1. low-density amorphous structure of InGaZnO<sub>4</sub> at 5.24 grams per cubic centimetre, In atom (bonded to 5 O at 2.10 to 2.19 Å), defect-free, quenched sample 8: r2SCAN with semicore states (remark: such values missed their lab check, which had only other elements; a learned potential made the glass) nuclear quadrupole interaction constant C_Q(¹¹⁵In) 376 MHz
2. non-crystalline In–Ga–Zn oxide with [In]:[Ga]:[Zn] = 2:1:1, In atom (bonded to 6 O; 3.72 Å from the defect) at an O vacancy holding one H (charge -1; as H on metal; the missing O was bonded to 2 In and 1 Ga; nearest metals Ga at 1.5 Å, In at 1.7 Å, In at 2.3 Å, Ga at 3.8 Å and In at 3.9 Å): LAK on r2SCAN geometries (remark: such values missed their lab check, which had only other elements; a learned potential made the glass; metals trap two of the electrons, and in HSE06 such forms are almost never as stable as charge +1) nuclear quadrupole interaction constant C_Q(¹¹⁵In) 232 MHz